Calculated properties

PdNi2 [P-3m1] by EAM (force field) -> lowest Γ-point phonon frequency excluding acoustic modes (imaginary reported as negative) 83.84 1/cm